Within hybrid DFT (HSE06), the complex formed by Si-site Hf and a N vacancy defect (Hf_{Si}–Vac_{N}) in beta-trisilicon tetranitride (P63/m) (on the N site with 3 Si neighbours at a mean 1.73 Å, net spin 0 μB at charge -1 and 1 μB at charge -2, in a metastable form at charge -2) (remark: such values missed their lab check) is found to have an emission FWHM at 0 K for hole capture in charge state -2 of 0.51 eV.

Within DD-r²SCAN, C on O's site in α-Al2O3 (R-3c) (net spin 2 μB at charge 0 and 1 μB at charge -1) (remark: such values missed their lab check) is found to have a photoluminescence linewidth at 0 K for recombination of a conduction-band electron with the defect in charge state 0 of 0.80 eV and an emission FWHM at 0 K for hole capture in charge state -1 of 0.79 eV.

A F vacancy defect (Vac_{F}) in fluorite calcium difluoride (net spin 1 μB at charge 0 and 0 μB at charge -1) was studied in DFT (r2SCAN) (remark: such values missed their lab check), where its emission FWHM at 0 K for hole capture in charge state -1 equals 0.57 eV.

Within DD-r²SCAN, the complex formed by Si-site Al and a C vacancy defect (Al_{Si}–Vac_{C}) in 4H-carborundum (on the hexagonal site of C and the quasi-cubic site of Si, net spin 0 μB at charge +1 and 1 μB at charge 0, in a metastable form at charge +1) (remark: such values missed their lab check) is found to have a photoluminescence linewidth at 0 K for recombination of a conduction-band electron with the defect in charge state +1 of 0.36 eV and an emission FWHM at 0 K for hole capture in charge state 0 of 0.40 eV.

The complex formed by Al-site Hf and a N vacancy defect (Hf_{Al}–Vac_{N}) in aluminium nitride (AlN) (net spin 0 μB at charge +2 and 1 μB at charge +1) was studied in hybrid DFT (HSE06) (remark: the pair isn't bound at some charges; such values missed their lab check), where its photoluminescence linewidth at 0 K for recombination of a conduction-band electron with the defect in charge state +2 equals 0.50 eV and its emission FWHM at 0 K for hole capture in charge state +1 equals 0.50 eV.

Ge-site Zn (Zn_{Ge}) in rutile germanium(IV) oxide (net spin 1 μB at charge -1 and 0 μB at charge -2) was studied in DD-r²SCAN (remark: such values missed their lab check), where its photoluminescence linewidth at 0 K for recombination of a conduction-band electron with the defect in charge state -1 equals 0.58 eV and its emission FWHM at 0 K for hole capture in charge state -2 equals 0.54 eV.

The complex formed by Hf-site Ti and interstitial Li (Ti_{Hf}–Li_{i}) in monoclinic hafnium(IV) oxide (net spin 1 μB at charge 0 and 2 μB at charge -1) was studied in hybrid DFT (HSE06) (remark: the host also self-traps holes; such values missed their lab check), where its emission FWHM at 0 K for hole capture in charge state -1 equals 0.54 eV.

The complex formed by Ga-site Zn and a Ga vacancy defect (Zn_{Ga}–Vac_{Ga}) in gallium mononitride (GaN) (net spin 2 μB at charge -2 and 1 μB at charge -3, in a metastable form at charge -3) was studied in DFT (r2SCAN) (remark: the pair isn't bound at some charges; such values missed their lab check), where its emission FWHM at 0 K for hole capture in charge state -3 equals 0.30 eV.

The complex formed by O-site S and an O vacancy defect (S_{O}–Vac_{O}) in monoclinic gallium sesquioxide (on the O site with 3 Ga neighbours at a mean 1.91 Å and the O site with 3 Ga neighbours at a mean 1.87 Å, net spin 1 μB at charge +1 and 0 μB at charge 0, in a metastable form at charge +1) was studied in hybrid DFT (HSE06) (remark: one charge is never the lowest (negative U); such values missed their lab check), where its photoluminescence linewidth at 0 K for recombination of a conduction-band electron with the defect in charge state +1 equals 0.51 eV.

Within DD-r²SCAN, Mg-site Ag (Ag_{Mg}) in magnesium monoxide (MgO) (net spin 1 μB at charge +2 and 2 μB at charge +1) (remark: such values missed their lab check) is found to have a photoluminescence linewidth at 0 K for recombination of a conduction-band electron with the defect in charge state +2 of 0.79 eV.

Au on Hf's site in HfZrO4 (Pc) (net spin 0 μB at charge -1 and 1 μB at charge -2) was studied in DFT (r2SCAN) (remark: such values missed their lab check), where its photoluminescence linewidth at 0 K for recombination of a conduction-band electron with the defect in charge state -1 equals 0.60 eV.

C on O's site in hexagonal La2O3 (P-3m1) (net spin 0 μB at charge +6 and 1 μB at charge +5, in a metastable form at charge +6) was studied in DD-r²SCAN (remark: one charge is never the lowest (negative U); an unsure charge correction; such values missed their lab check), where its photoluminescence linewidth at 0 K for recombination of a conduction-band electron with the defect in charge state +6 equals 0.42 eV.